DFT results

* Ag adatom defect on a suspended 1T-SnS2 monolayer: HSE06 hybrid DFT equilibrium charge state at midgap 1 e, q_max (stable charge states) 1 e, stable charge state, min. 0.00 e
* substitutional Ag on the W site in freestanding 2H-WS2 monolayer: rev-vdW-DF2 equilibrium charge state at midgap 0.00 e
* Ni on W's site in free-standing monolayer 2H-WSe2: r2SCAN+rVV10 equilibrium charge state at midgap 0.00 e
* Cl adatom defect on a suspended 1T-ZrSe2 monolayer: dielectric-dependent range-separated hybrid r2SCAN equilibrium charge state at midgap -1 e, q_max (stable charge states) 1 e, stable charge state, min. -1 e